First-principles data

When the reaction [CH2O3S]H* + RuO4 → [CH2O3S]ORuO2(OH)* at a full inhibitor layer of methanesulfonic acid (bound by MeSO3H → CH3SO3* + ½ H2; 5.6 per nm²) on clean TiN(100) (lateral cell area: 1.78 nm²) is calculated with r²SCAN+rVV10 (remark: not checked against measurements; an unconfirmed saddle; its electronic state is in doubt; the adsorbed precursor is ionized, so this holds only at about one per cell), the ΔE‡ (from the adsorbed state) is 1.64 eV.

We ran HSE06-D3(BJ)//r²SCAN+rVV10 on the reaction RuCp2 → Ru(C5H5)* + C5H5* (RuCp2 = bis(cyclopentadienyl)ruthenium) on hydroxylated monoclinic HfO$_{2}$($\bar{1}$11) slab with a terminal OH density of 2.3 nm⁻² and a bridging OH density of 2.3 nm⁻² (lateral cell area: 1.31 nm²) (remark: r2SCAN+rVV10 missed its lab check on barriers; the adsorbed and transition states count from slightly different forms of the surface) and found that its ΔE‡ (from the adsorbed state) is 2.08 eV.